Simulation summary

* Ga4Te2SeS, point defect V_Ga^{0} (site 5 of 8) in a sheet, supercell size: 32 atoms, reference: pure elements: SevenNet-l3i5 (machine-learned potential) formation energy E_f 1.65 eV
* (010)-oriented Cs2AgVS4 surface [Fddd, no. 70], film thickness 13.9 Å: HSE06 IP 4.95 eV
* Hf2NiZnN [P4/nmm], (100) surface, 13.6 Å film: HSE06 average DOS within approximately ±0.2 eV of the Fermi level 0.354 states/eV per atom
* Sn4PtS9Se [Cm, no. 8]: r²SCAN+rVV10 calculated largest gap near EF 1.735 eV, calculated HOMO-LUMO gap 1.735 eV
* Yb4Bi3 [I-43d, no. 220], point defect C_i^{0}, supercell size: 28 atoms, chemical potential limit: Yb-rich: MACE-MPA-0 (machine-learned potential) formation energy E_f 3.07 eV
* Sr2AuN [R3m], (11-20) surface, 3.8 Å film: PBEsol IP 2.71 eV
* Zr5Pb3Sb [P63/mcm, no. 193], point defect Mg_Pb, 1 in every 12 substituted: r2SCAN average DOS within approximately ±0.4 eV of the Fermi level 0.555 states/eV per atom
* BaAuSn3 [I4mm], (100) surface, 10.0 Å film: optB86b-vdW E_vac − EF 3.84 eV
* WPt12 [Im-3, no. 204]: BLYP (remark: doubtful: it includes the strain energy of another functional's geometry) formation enthalpy -0.03 eV per atom
* (001)-oriented InP surface [P42/mnm, no. 136], film thickness 6.2 Å: HISS (remark: doubtful: it includes the strain energy of another functional's geometry) surface energy 0.78 J m⁻² [experiment: InP (F-43m): surface energy 0.86 J/m² ((110) face, fracture surface energy)]
* (10-11)-oriented Au7Ag6 surface [R-3m, no. 166], film thickness 13.9 Å: r2SCAN mean nearest-neighbour distance 2.763 angstrom, extent of the slab's atomic coordinates along the surface normal 13.11 angstrom, minimum atomic pair distance r_min 2.692 angstrom
* V2ZnN [P63/mmc]: PBEsol+DMFT largest paramagnetic-state d-shell local moment at long times 0.194 μ_B, highest instantaneous on-site magnetic moment of the d electrons 1.864 μ_B
* (11-20)-oriented NiPtBi2 surface [P-3m1, no. 164], film thickness 10.7 Å: r²SCAN+rVV10 average DOS within approximately ±0.2 eV of the Fermi level 0.547 states/eV per atom
* (11-20)-oriented KCaSbI6 surface [P312, no. 149], film thickness 3.9 Å: r2SCAN E_vac − E_CBM 4.25 eV
* (110)-oriented AgP3O8 surface [C2/m, no. 12], film thickness 12.3 Å: HISS E_vac − E_CBM 2.88 eV
* trirutile Li2GeF6, point defect Pb_Li, 1 in every 8 substituted: GW (G0W0@r²SCAN) (remark: doubtful) calculated largest gap near EF 4.084 eV